Simulation summary

DFT (PBEsol) predicts that the Σ85 (760)[001] symmetric tilt grain boundary in fcc Al (remark: not checked against measurements; may depend on the cell's size) has a W_sep of 2.06 J m⁻².
DFT (PBEsol) predicts that the (40-45)[1-210] symmetric tilt grain boundary in hcp Ru (remark: not checked against measurements) has a W_sep of 5.21 J m⁻².
DFT (PBEsol) predicts that the Σ9 (7 7 10)/(-1 -1 14)[1-10] asymmetric tilt grain boundary in bcc Ta (remark: not checked against measurements; the work of separation may be too high; may not be converged; may depend on the cell's size) has a W_sep of 4.57 J m⁻².
DFT (r2SCAN) gives the Σ99 (7 7 10)[1-10] symmetric tilt grain boundary in bcc W (remark: not checked against measurements) a W_sep of 5.21 J m⁻².